BaPb4Se5 (Immm), (010) surface, 6.2 Å film | hybrid DFT (HSE06) | surface energy: 0.14 J/m2
ordered PbTe0.5Se0.5 (Pmma) | PET-OMAD-S (machine-learned potential) | volume: 31.5 Å³/atom